Computed values

Compound & Symmetry & Case & Functional & E$_{mix}$ [meV/atom] & Regular-solution interaction parameter [eV per shared site] & Crystallographic density D$_{x}$ [g/cc] & Relative volume deviation from Vegard's law [%] \\
\hline
Sc$_{0.233}$Y$_{0.767}$Se & Fm$\bar{3}$m, No. 225 & random substitutional alloy & r²SCAN & 11.5 & 0.128 & 5.65 & 0.6 \\